| formula | functional | remark | reaction enthalpy at 298 K [eV] |
|---|---|---|---|
| reaction 1/3 Al(CH3)3(g) + 1/3 [CuCl]3(g) → Cu(s) + 1/3 AlCl3(g) + CH3(g) | ωB97M-V with measured sublimation enthalpies | this method missed its lab check | 0.66 |